Within DFT (r2SCAN), an O atom (bonded to 2 In, 1 Ga and 1 Zn; 3.07 Å from the defect) at an O vacancy holding two H (charge +2; as one H on metal and a hydroxyl; the missing O was bonded to 1 In, 1 Ga and 1 Zn; nearest metals Zn at 1.9 Å, Ga at 2.0 Å, In at 2.5 Å, Ga at 2.7 Å and Ga at 3.1 Å) in InGaZnO4 in the amorphous phase (remark: such values missed their lab check; a learned potential made the glass) is found to have a quadrupole coupling C_Q of ¹⁷O of -1.99 MHz and a field-gradient asymmetry η of 0.72.